Simulation summary

With rev-vdW-DF2, we obtain for the dissociation of adsorbed CHOH into adsorbed COH and H on Mo(111) (remark: this method missed its lab check) an activation barrier from the adsorbed reactant of 0.35 eV.

Calculations on the dissociation of adsorbed CH₂CCCHCHCHCO into adsorbed CH₂CCCHCHCHC and O on Rh(211) with RPBE//rev-vdW-DF2 yield an activation barrier from the adsorbed reactant of 1.20 eV.